Crystal, Space group, Case, Method, Remark, Result
orthorhombic Pd6CuZn5, "Cmmm, orthorhombic", -, DFT (r2SCAN), -, mean Bader charge (Pd) -0.44 e; mean Bader charge (Cu) 0.19 e; mean Bader charge (Zn) 0.48 e
monoclinic SiCH2Cl3, "P2_1/c, monoclinic", -, r2SCAN+rVV10, -, "electrons per atom (filled shells, Si 3p) 1.9; electrons per atom (filled shells, C 2p) 3.5; band centre from the valence band top (filled shells, C 2p) -3.37 eV; electrons per atom (filled shells, H 1s) 0.7; band centre from the valence band top (filled shells, H 1s) -4.12 eV; electrons per atom (filled shells, Cl 3p) 5.4"
La3PdPt3, Imm2, -, DFT (r2SCAN), -, calculated band gap 0.00 eV
monoclinic V6Cr3Mn, "P2_1/m, monoclinic", -, DFT (r2SCAN), -, volume 12.7 Å³/atom
monoclinic CuGe13Si17P, "Pm, monoclinic", -, DFT (r2SCAN), -, volume 20.9 Å³/atom
monoclinic Ta5Mo, "P2/m, monoclinic", -, DFT (r2SCAN), -, mean Bader charge (Ta) 0.10 e; mean Bader charge (Mo) -0.51 e
tetragonal NbCoRh2, "P4/mmm, tetragonal", -, DFT (r2SCAN), -, field gradient Vzz (Nb) 0.71 ×10²¹ V/m²; field gradient's asymmetry (Nb) 0.97; quadrupole coupling size (Nb) 5.48 MHz; highest NQR line (Nb) 0.841 MHz; field gradient Vzz (Co) -4.04 ×10²¹ V/m²; field gradient's asymmetry (Co) 0.12
rhombohedral Sc2Au4ZnAl, "R-3m, rhombohedral", -, DFT (r2SCAN), "metallic, and in good metals electrons carry most of the heat", bulk over shear modulus 7.17; longitudinal sound speed 3.58 km/s; transverse sound speed 1.23 km/s; mean sound speed 1.40 km/s; Debye temperature 160 K; minimum lattice thermal conductivity 0.50 W/(m K)
Rb2TlLaBr6, P21/c, -, r2SCAN+rVV10, -, volume 38.4 Å³/atom
trigonal CsHoSnCl6, "P312, trigonal", 119Sn Mössbauer spectrum, r2SCAN+rVV10, -, isomer shift against CaSnO3 or SnO2 (Sn) 4.38 mm/s; quadrupole splitting (Sn) -0.10 mm/s; field gradient Vzz (Sn) 1.18 ×10²¹ V/m²; field gradient's asymmetry (Sn) 0.00
tetragonal Y5Ru, "P4/mmm, tetragonal", -, DFT (r2SCAN), -, permittivity at 633 nm (ε1) -0.80; permittivity at 633 nm (ε2) 16
orthorhombic Sr3Ru2Sn7, "Cmmm, orthorhombic", -, DFT (r2SCAN), -, mean Bader basin volume (Sr) 19.9 Å³; mean Bader basin volume (Ru) 24.4 Å³; mean Bader basin volume (Sn) 30.4 Å³
monoclinic KPd2Bi2, "C2/m, monoclinic", -, r2SCAN+rVV10, -, permittivity at 633 nm (ε1) 0.41; permittivity at 633 nm (ε2) 14
tetragonal Pb8Te, "I4/mmm, tetragonal", -, DFT (r2SCAN), elastically unstable, density 10.6 g/cm³
rhombohedral CoNi, "R-3m, rhombohedral", -, DFT (r2SCAN), -, states at the Fermi level per eV per atom of its element (Co 3d) 0.76; states at the Fermi level per eV per atom of its element (Ni 3d) 0.88
rhombohedral SbSiTe3, "R-3, rhombohedral", -, r2SCAN+rVV10, -, bulk over shear modulus 1.76; longitudinal sound speed 2.82 km/s; transverse sound speed 1.60 km/s; mean sound speed 1.78 km/s; Debye temperature 167 K; minimum lattice thermal conductivity 0.33 W/(m K)